Simulation summary

According to r²SCAN, Ag4 Au4 Sn1 (I4/mmm, No. 139) has an E_form of 0.0 eV/atom.